crystal  symmetry  system  theory  remark  result
TiMo3S5Se3  Cm  neutral S-on-Mo antisite (site 2 of 3), 24-atom cell, from the pure elements  HSE06+D3(BJ)  doubtful: it includes the strain energy of another functional's geometry  E_form 5.8 eV
hexagonal erbium silver silicide ErAgSi(10-10) slab  P-62m, #189  t_film = 6.0 Å  DFT (PBEsol)  -  N(E) within ~0.2 eV of E_F 2.769 states/eV per atom; spin polarisation near the Fermi level -79.14 %; largest atomic spin magnetic moment 2.607 Bohr magnetons
W4AlSe8  F-43m  (001) surface, 5.1 Å film  r2SCAN+D3(BJ)+SOC  -  work function φ 4.4 eV
orthorhombic GeSi3C3Sn(010) slab  Amm2, #38  t_film = 17.2 Å  HSE06 hybrid DFT  doubtful: it includes the strain energy of another functional's geometry  surface energy per unit area 1.6 J/m2
Ru2AgCu3  Amm2  (010) surface, 3.8 Å film  DFT (PBEsol)  -  surface energy per unit area 2.0 J/m2
rhombohedral sodium aluminum lead oxide NaAlPb2O6  R3, #146  neutral Pb-site vacancy (site 1 of 2), supercell size: 40 atoms, reference: pure elements  HSE06 hybrid DFT  doubtful: it includes the strain energy of another functional's geometry  E_form 8.4 eV
monoclinic barium copper oxide BaCuO2  P21/m, #11  -  MACE-MPA-0 (machine-learned potential)  -  cell volume per atom 17 Å³ per atom
WMoO6  Pm  sheet, 1 layer  SG4  -  calculated minimum direct energy gap 2.233 eV
HMnCl3  -  Cu substituting for Mn in a sheet, substituted fraction x = 1/6  HSE12  not the ground state; doubtful  calculated largest eigenvalue gap in the neighborhood of the Fermi level 2.762 eV; calculated energy of the lowest unoccupied state relative to the highest occupied state 2.762 eV; total spin moment m_s of the cell 24 Bohr magnetons; largest atomic spin magnetic moment 4.600 Bohr magnetons
VIrAl2  Fm-3m  (110) surface, 8.5 Å film  DFT (PBEsol)  -  N(E) within ~0.2 eV of E_F 0.718 states/eV per atom; spin polarisation near the Fermi level 58.97 %; largest atomic spin magnetic moment 2.144 Bohr magnetons; MAE per atom (> 0 for easy axis) -0.325 meV per atom; areal magnetocrystalline anisotropy energy density of the film (easy axis positive) -3.229 mJ/m²; orbital moment of the most magnetic element 0.032 Bohr magnetons
rhombohedral intermetallic Sc4Pt2AgZn  R-3m, #166  neutral Sc-on-Pt antisite, supercell size: 32 atoms, reference: pure elements  r2SCAN+SOC  -  E_form 3.6 eV
hexagonal zirconium rhodium arsenide ZrRhAs(10-10) slab  P-62m, #189  t_film = 11.5 Å  HSEsol  doubtful: the cell's symmetry or starting geometry may have kept it from a lower structure  N(E) within ~0.2 eV of E_F 0.428 states/eV per atom